Calculated properties

At the r²SCAN level, the crystalline TiAlC2/Al2O3 interface, with 7 interfacial O atoms per nm² (remark: a learned potential made the glass; this method failed its lab check) shows an eWF of 4.796 eV.
According to HSE06 with spin–orbit coupling, the In0.25Al0.75As0.4375Sb0.5625/AlSb heterojunction (substrate: Al0.8125Ga0.1875Sb(001)) has a conduction band offset (AlSb relative to In0.25Al0.75As0.4375Sb0.5625) of 0.279 eV, a valence band offset (In0.25Al0.75As0.4375Sb0.5625 relative to AlSb) of -0.047 eV, a theoretical energy gap of In0.25Al0.75As0.4375Sb0.5625 of 1.294 eV and a theoretical energy gap of AlSb of 1.526 eV.
At the HSE level, Ti-site La at the interface of TiSi2(010) (C54 structure) with silicon (001) (1.35×10¹⁴/cm²) (remark: the contact is strongly strained; a lone dopant may differ; an idealized interface; the same calculation in r2SCAN failed its lab check) shows a segregation energy from bulk C54-TiSi2 of -3.59 eV.
According to HSE, S in place of Si at the interface of CoSi2(001) on Si(001), with half a plane of Co (1.69×10¹⁴ per cm²) (remark: another sort of site lies lower; the contact is strongly strained; a lone dopant may differ; an idealized interface; the same calculation in r2SCAN failed its lab check) has a segregation energy from bulk Si of -1.77 eV, a bulk-to-interface segregation energy ΔE_seg (CoSi2 bulk reference) of -0.94 eV and an impurity energy in bulk CoSi2 relative to bulk silicon of -0.83 eV.
At the r²SCAN+rVV10 with HSE06 band edges level, P21/m HfSe3(001) on Immm CsS(011) shows a valence band offset (HfSe3 relative to CsS) of -0.54 eV and a conduction band offset (HfSe3 relative to CsS) of -2.42 eV.
According to r²SCAN+rVV10, I4/mcm Ni2B(101) on Fm-3m CoSi2(111) has a work of separation of 3.94 J/m^2, a minimum interfacial distance of 2.02 Å and a work function difference (Ni2B minus CoSi2) of -0.27 eV.
At the r²SCAN+rVV10 level, monolayer BiTeBr stacked on monolayer WSi2N4 shows an interlayer binding energy of 13.95 meV Å⁻², a van der Waals gap of 3.356 Å and an interface dipole barrier of 0.074 eV.
At the r²SCAN+rVV10 with HSE06 band edges level, I-42d ZnGeP2(101) on Fm-3m Li2S(110) shows a valence band offset (ZnGeP2 relative to Li2S) of 1.34 eV and a conduction band offset (ZnGeP2 relative to Li2S) of -1.12 eV.
At the r²SCAN with hybrid band edges level, Al0.7Zn0.3O1.35 in contact with GaN (remark: a learned potential made the glass; this method failed a lab check: barrier for electrons) shows a conduction band offset (Al0.7Zn0.3O1.35 relative to GaN) of 1.749 eV.
At the HSE06 with spin–orbit coupling level, the Al0.1875Ga0.8125N/In0.0625Al0.9375N heterojunction (substrate: GaN(0001)) shows a conduction band offset (In0.0625Al0.9375N relative to Al0.1875Ga0.8125N) of 0.761 eV, a theoretical energy gap of Al0.1875Ga0.8125N of 3.572 eV and a theoretical energy gap of In0.0625Al0.9375N of 4.718 eV.
According to a dielectric-dependent hybrid with spin–orbit coupling, BaZr0.75Ti0.25O3/LaScO3 on BaZr0.75Ti0.25O3(001) has a valence band offset (BaZr0.75Ti0.25O3 relative to LaScO3) of -0.091 eV, a theoretical energy gap of BaZr0.75Ti0.25O3 of 4.255 eV and a theoretical energy gap of LaScO3 of 5.994 eV.
According to r²SCAN with HSE06 band edges, a Nb3Pt/3C-SiC (100) Schottky junction (remark: this method failed its lab check) has an n-type Schottky barrier of 0.46 eV and a p-type Schottky barrier of 1.76 eV.
According to r²SCAN+rVV10, Nd (0001) [P63/mmc] on top of GeSb2Te4 (0001) [R-3m] (remark: this method failed a lab check: work of separation) has a work of separation of 1.93 J/m^2.
At the r²SCAN+rVV10 level, C (0001) [P63/mmc] on top of TaAs (001) [I41md] shows a minimum interfacial distance of 2.28 Å and a work function difference (C minus TaAs) of -0.17 eV.
At the r²SCAN+rVV10 with HSE06 band edges level, Sb (0001) [R-3m]/SrTiO3 (110) [Pm-3m] (remark: this method failed a lab check: a barrier's change between two metals on one substrate) shows an n-type Schottky barrier of 0.59 eV and a p-type Schottky barrier of 2.75 eV.
At the r²SCAN with HSE06 band edges level, Co on ZnTe(110) (remark: this method failed a lab check: a barrier's change between two contacts on one III–V crystal; this method failed a lab check: a barrier's change between two nitrides or other such compounds on Si or Ge) shows an n-type Schottky barrier of 1.23 eV and a p-type Schottky barrier of 0.73 eV.
At the HSE06 with spin–orbit coupling level, the Ge/Zn0.9375Cd0.0625Se heterojunction (substrate: GaAs(110)) shows a valence band offset (Ge relative to Zn0.9375Cd0.0625Se) of 1.505 eV, a theoretical energy gap of Ge of 0.711 eV and a theoretical energy gap of Zn0.9375Cd0.0625Se of 2.234 eV.
At the r²SCAN+rVV10 level, monolayer Bi2Se3 stacked on monolayer MoSi2N4 shows an interlayer binding energy of 15.91 meV Å⁻², a van der Waals gap of 3.38 Å and an interface dipole barrier of 0.122 eV.
According to r²SCAN+rVV10, C2/m TiO(20-1) on Fmmm Rb2P3(111) (remark: this method failed a lab check: work of separation) has a work of separation of 1.10 J/m^2.
At the r²SCAN+rVV10 with HSE06 band edges level, the CaCO3 (10−14)/Cr (110) interface shows an n-type Schottky barrier of 2.73 eV.
According to HSE06 with spin–orbit coupling, the InP/Cd0.4375Mg0.5625Se heterojunction (substrate: InP(110)) has a valence band offset (InP relative to Cd0.4375Mg0.5625Se) of 0.817 eV, a theoretical energy gap of InP of 1.384 eV and a theoretical energy gap of Cd0.4375Mg0.5625Se of 2.458 eV.
At the r²SCAN+rVV10 level, the AlN (10−10)/Pb (001) interface shows an interlayer distance at the interface of 2.47 Å.
According to r²SCAN+rVV10 with HSE06 band edges, the YF3 (001)/Fe (110) interface has an n-type Schottky barrier of 3.73 eV.
At the r²SCAN+rVV10 with dielectric-dependent hybrid r²SCAN band edges level, an AlGaAs2 (112) [P-4m2] [zincblende (110)]/AlInP2 (100) [P-4m2] [zincblende (110)] stack, lattice match 4 (remark: not checked against measurements) shows a valence band offset (AlGaAs2 relative to AlInP2) of 0.43 eV and a conduction band offset (AlGaAs2 relative to AlInP2) of -0.09 eV.
At the r²SCAN+rVV10 with HSE06 band edges level, a SrV2O6 (001) [Pnma]/AlAs (110) [F-43m] stack shows a valence band offset (SrV2O6 relative to AlAs) of -3.70 eV and a conduction band offset (SrV2O6 relative to AlAs) of -1.47 eV.
According to r²SCAN+rVV10, InSbS3 (001) [Pnma] on top of CdZnTe2 (100) [P-4m2] [zincblende (110)] has a work of separation of 0.18 J/m^2, a minimum interfacial distance of 3.00 Å and a potential step due to the interface dipole of -0.05 eV.
At the r²SCAN+rVV10 level, MoO2 (010) [P21/c] on top of BeSiN2 (100) [Pna21] shows a minimum interfacial distance of 1.62 Å and a potential step due to the interface dipole of 0.36 eV.
According to r²SCAN+rVV10, monolayer HfSSe stacked on monolayer WS2 has an interlayer binding energy of 15.82 meV Å⁻², a van der Waals gap of 3.427 Å and an interface dipole barrier of 0.028 eV.
At the r²SCAN+rVV10 with HSE06 band edges level, Ru (0001) [P63/mmc]/InGaZnO4 (11-20) [R3m] (remark: this method failed a lab check: a barrier's change between two metals on one substrate) shows an n-type Schottky barrier of 0.16 eV and a p-type Schottky barrier of 2.82 eV.
At the HSE06 with spin–orbit coupling level, the In0.6875Al0.125Ga0.1875P/GaAs0.875P0.125 heterojunction (substrate: AlAs(001)) shows a conduction band offset (GaAs0.875P0.125 relative to In0.6875Al0.125Ga0.1875P) of -0.052 eV, a valence band offset (In0.6875Al0.125Ga0.1875P relative to GaAs0.875P0.125) of -0.443 eV, a theoretical energy gap of In0.6875Al0.125Ga0.1875P of 1.860 eV and a theoretical energy gap of GaAs0.875P0.125 of 1.365 eV.
At the r²SCAN+rVV10 level, I4/mmm Ca4As2O(001) on F-43m Li2AgSb(110) shows a work of separation of 0.88 J/m^2, a minimum interfacial distance of 2.45 Å and a potential step due to the interface dipole of -1.45 eV.
At the r²SCAN+rVV10 level, TaAs2 (10-1) [C2/m] on top of Lu2SiO5 (20-1) [C2/c] (remark: this method failed a lab check: work of separation) shows a work of separation of 0.76 J/m^2.